gaseous GaH2(SiMe3), name: dihydrido(trimethylsilyl)gallium | G0W0@ωB97X-D3(BJ)//ωB97X-D3(BJ) (remark: not checked against measurements) | EB of occupied level 8 (numbered from the HOMO, degenerate levels grouped) 16.1 eV | EB of occupied level 9 (numbered from the HOMO, degenerate levels grouped) 22.1 eV | EB of occupied level 10 (numbered from the HOMO, degenerate levels grouped) 23.0 eV | EB of occupied level 11 (numbered from the HOMO, degenerate levels grouped) 25.8 eV
amorphous Ga-Zn oxide (Ga:Zn = 1:2), Zn atom (bonded to 4 O; 2.60 Å from the defect) at interstitial H (charge -1; as a hydroxyl; nearest metals Zn at 2.2 Å, Zn at 2.4 Å, Zn at 2.5 Å, Zn at 2.6 Å and Zn at 2.7 Å) | HSE06 on r2SCAN geometries (remark: such values missed their lab check; a learned potential made the glass; metals trap two of the electrons, and in HSE06 such forms are almost never as stable as charge +1; includes a lasting rearrangement of the glass) | ⁶⁷Zn NQCC (C_Q) 36.3 MHz
gas-phase dissociation Sc(SiMe3)Cl2 → ScCl2 + SiMe3 | CCSD(T)//ωB97X-D3(BJ) (remark: not checked against measurements) | D_0 2.63 eV
a free-standing (101) film of 6 cation layers cut from tetragonal (P42/nmc) ZrO2, indexed on a 3.6 × 3.6 × 5.2 Å cell, bare, doped with 2 Ga for Zr and 1 O vacancy per 45 Å² cell, dopants in the middle layers | PBEsol on r2SCAN+rVV10 geometries (remark: not checked against measurements; the doped film is only metastable) | E_sol(Ga) per Ga, β-Ga2O3 absorbed, monoclinic ZrO2 expelled 0.833 eV per Ga | magnitude of the doping-induced change in the vacuum-level step 0.06 eV
Sc–O bond cleavage in Sc(OH)2(H2O)-OSc(OH)2(H2O) (a cluster model of Sc2O3) by HCl in aqueous solution, 3 further explicit waters, etchant at 1 mol/L, its parts already together, a path on which the metal first binds the new group | ωB97M-V/SMD//B3LYP-D4 (remark: this method missed its lab check; the metal has fewer neighbors than in many solids, so may react far more easily than its film; the metal may hold too few waters; ωB97M-V's barriers on metals are below measured ones; forms with a further bridge, which can be much lower, were left out) | Gibbs free energy barrier at 25 °C (largest rise from the reactants or any preceding minimum) 48.4 kJ mol⁻¹ | decadic logarithm of the Eyring–Polanyi rate per bond in s⁻¹ at 25 °C with the pre-formed etchant complex at 1 mol dm⁻³ 4.3
perovskite BaTiO3 with 4 Ba replaced by La and 4 Ti by Al in a supercell of 8 formula units, one quasi-random cell, stress-free, space group Cc, pseudocubic axes a ≤ b ≤ c | PBEsol on r2SCAN+rVV10 geometries (remark: this method missed its lab check) | aa component of the electronic dielectric tensor 5.54 | b-axis optical permittivity 5.54 | optical-frequency dielectric constant for E ∥ c 5.55
O_i near the a-HfO2/a-InGaZn4O7 interface, 0.5 Å into the amorphous InGaZn4O7 from interface 1, bonded to 2 O at charge +2, bonded to 2 Hf + 1 Zn at charge -2 | HISS (remark: one site in one model; a metastable level in HSE06; its depth differs with its charge; the same calculation in HSE06 missed its lab check) | defect level (+2/+1) above EV of a-InGaZn4O7 2.07 eV
ZnMgSe2 in P-4m2, Li_Mg center, an ordered alloy | HSE06 (remark: not checked against measurements) | q_max (stable charge states) 1 e | lower end of the stable charge-state range -1 e